## Dy<sub>2</sub>CdGe<sub>2</sub> (space group P4/mbm, no. 127)
r²SCAN results
Dy 5d PDOS at E<sub>F</sub> (states/eV/Dy atom): 0.49
Cd 4d PDOS at E<sub>F</sub> (states/eV/Cd atom): 0.012
Ge 4s PDOS at E<sub>F</sub> (states/eV/Ge atom): 0.003
Ge 4p PDOS at E<sub>F</sub> (states/eV/Ge atom): 0.14